| formula | space group | case | method | remark | result |
|---|---|---|---|---|---|
| the reaction Ru(CH2CHCH2)2(cod)* → Ru(CH2CHCH2)2* + cod* on Ru(0001) precovered with 7.5 O per nm² | - | 1.59 nm² cell, cod: 1,5-cyclooctadiene | RPBE//rev-vdW-DF2 | the clean surface's value is doubtful; it binds differently on the clean surface | TS energy shift, covered minus clean surface, gas-referenced -0.08 eV |
| reaction Co(EtCp)2(g) + 14 NH3(g) → Co(s) + 14 HCN(g) + 23 H2(g) | - | - | rev-vdW-DF2 | this method missed its lab check, putting depositions too far uphill | electronic contribution to the reaction energy 30.41 eV; reaction free energy at 200 °C with each gas at 1 bar 11.05 eV; reaction free energy at 300 °C with each gas at 1 bar 8.12 eV; reaction free energy at 400 °C with each gas at 1 bar 5.13 eV |
| monoclinic HfO2 | P21/c | Ba on Hf's site, charge -1, spin 1/2, about C1 symmetry, nucleus: Hf with 7 O at 1.98 to 2.33 Å, 2.28 Å from the atom with the most spin | DD-PBE0 on HSE06 geometries | this charge is never the stable one | site spin magnetisation (Voronoi-cell integration) -0.012 electrons |
| wurtzite AlN with Be on 8.33% of the cation sites and Hf on 8.33% of the cation sites | - | stress-free, one quasi-random Al40Be4Hf4N48 cell, uniform polarization reversal through the layered hexagonal structure | r2SCAN+rVV10 | this method missed its lab check; real films switch at far lower fields | intrinsic coercive field from the maximum slope of the switching path, forward 21.4 MV/cm; intrinsic coercive field from max. dE/dP along the path, backward switching 22.3 MV/cm |
| Mg₃CdTe₄ | P-43m, #215 | hafnium-on-magnesium substitution (Hf_Mg), ordered alloy | r2SCAN+rVV10 with HSE06 band edges | such peaks were too low in GaN | peak emission energy Eem for hole capture at charge +1 (if radiative) 1.24 eV |
| amorphous In-Ga-Zn oxide (In:Ga:Zn = 3:1:2) | - | In atom (neighbours O at 2.04, 2.08, 2.18, 2.22 and 2.28 Å; nearest metal Zn at 3.14 Å; 2.27 Å from the defect) at an O vacancy (charge +2; the missing O was bonded to 4 In; nearest metals In at 2.3 Å, In at 2.4 Å, In at 2.5 Å, In at 2.6 Å and Ga at 3.5 Å) | r2SCAN ΔSCF | not checked against measurements; a learned potential made the glass; without the cell's charged background, about 0.2 eV higher per unit of positive charge | indium 3d core-level binding energy minus its mean value in the film without defects 0.57 eV |
| gallium(III) nitride (GaN) | - | fluorine-manganese pair (F_N–Mn_Ga), charge +2, spin 2, about Cs symmetry, nucleus: N with 1 Mn at 1.92 Å and 3 Ga at 1.97 to 1.98 Å, 1.92 Å from the atom with the most spin | DD-PBE0 on HSE06 geometries | - | ¹⁴N isotropic hyperfine coupling constant -2.69 MHz; dipolar hyperfine coupling T of ¹⁴N (A∥ = A_iso + 2T) -1.48 MHz; e²Qq/h (¹⁴N) 0.94 MHz; site spin magnetisation (Voronoi-cell integration) -0.051 electrons |
| clean RuO₂(110) surface | - | ordered monolayer of the thiol C6H6S (R-SH → RS* + H*, R = phenyl, H* on a surface anion) | optB88-vdW on rev-vdW-DF2 geometries | this kind of calculation missed its lab check; r2SCAN+rVV10's magnetism here may be an artefact; at one density or more, without spin, though the layer may be magnetic | surface coverage that minimizes the energy per molecule (out of 2.55, 3.4 and 5.1) 2.55 molecules/nm² |
| α-cristobalite SiO2(101) with 4.9 single silanols per nm² | - | N atom (in C6H18N3V; bonded to 2 C and V; one of 3 alike) of the adsorbed product of the step O-H* + V(NMe2)4 → O-V(NMe2)3* + HNMe2, coverage 0.61 per nm² | PBEsol ΔSCF on r2SCAN+rVV10 geometries | not checked against measurements; the product may have lower forms | N 1s CLS relative to N coordinated to 3 H in an isolated NH₃ molecule -1.83 eV |
| individual Re atom on the (111) surface of Cu | - | - | DFT-PBEsol | the same calculation in r2SCAN+rVV10 missed its lab check on barriers | Ed (hopping, easiest direction) 0.006 eV |
| hydroxylated β-Ga₂O₃(010) with 5.8 terminal and 5.8 bridging OH/nm² | - | reaction O-H* + O-Ga(NMe2)2* → (O)2Ga(NMe2)* + HNMe2 (later ligand exchange; following O-H* + Ga(NMe2)3 → O-Ga(NMe2)2* + HNMe2; the grafted Ga is bonded to one O and one OH of the surface), 1.37 nm² simulation cell | ωB97M-V//r2SCAN+rVV10 | not checked against measurements; other bonds change too | ΔE_rxn (separated products) 0.95 eV; reaction energy ΔE before by-product desorption, products adsorbed 0.17 eV; energy cost of desorbing the gaseous product from the surface 0.78 eV |
| Al(CH₃)F₂* on Rh(100) | - | - | RPBE//rev-vdW-DF2 | the same calculation in rev-vdW-DF2 missed its lab check; some starts fell apart, so it may be short-lived | adsorbate binding energy (negative = attractive) -0.47 eV; E_form using solid Al and CH₄, HF and H₂ gases as references -2.35 eV |
| single GeSe sheet adopting the SnS crystal structure | - | in a form that is relaxed from a start with the two planes slid opposite ways, and the metals close together between the chalcogens, on the polar form's lattice | DFT-PBEsol | not checked against measurements; the gap closes, so it's sensitive to the k-mesh | relative energy (polar phase set to zero) 114.22 meV per 4-atom cell |
| clean gold (111) surface | - | ordered monolayer of C6H6O (R-OH → RO* + ½ H2, R = phenyl), 3.92 molecules/nm², 2 per cell | rev-vdW-DF2 | this kind of calculation missed its lab check; such changes were mostly too negative; without the herringbone reconstruction | work function shift relative to the uncoated surface -0.64 eV |
| polar o-ZrO₂ co-doped with cation-site Sc (3.12%) and anion-site H (1.56%) | - | fully relaxed, one Zr₃₁ScO₆₃H special quasirandom structure (SQS), single-domain, x_1 along the long axis and x_3 along P, with P referenced to fluorite | DFT-PBEsol | not checked against measurements | C44 80 GPa; C55 83 GPa; C66 118 GPa |
| tantalum disilicide (TaSi₂) | P6₂22, #180 | interstitial rhenium (Reᵢ) | DFT-r2SCAN | not checked against measurements | E_sol(Re) vs. bulk Re 4.28 eV |